| Crystal | Space group | Case | Method | Result |
|---|---|---|---|---|
| La5Mg4Sc | #123 | - | r²SCAN | B0 34 GPa |
| CoNiRh2 | #119 | - | r²SCAN | Js 1.13 T; degree of spin polarisation at the Fermi energy -58 % |
| C9H13F6N2O2PRu | #1 | Mössbauer signal from 99Ru nuclei | r²SCAN+rVV10 | site-averaged isomer shift δIS (rel. to Ru metal) -0.54 mm/s |
| Gd2SiO5 | P21/c | - | r²SCAN | electric field gradient Vzz at Si 2.51 ×10²¹ V/m²; EFG asymmetry parameter η at the Si site 0.92 |
| Br4CeCs | #63 | - | r²SCAN+U | mean atoms-in-molecules (AIM) charge on Cs 0.88 e; mean atoms-in-molecules (AIM) charge on Ce 2.00 e; mean atoms-in-molecules (AIM) charge on Br -0.72 e |
| Bi2LaMg2 | #63 | - | r²SCAN+rVV10 | worst-axis ρ0λ 258 ×10⁻¹⁶ Ω m² |
| F5PuRb2 | #62 | - | r²SCAN+U | formation energy relative to the convex hull 0.0 meV/atom; ρ 5.63 g/cm³ |
| C3H6BiI2NS2 | #15 | - | HSE06 | calculated band-gap energy 3.38 eV |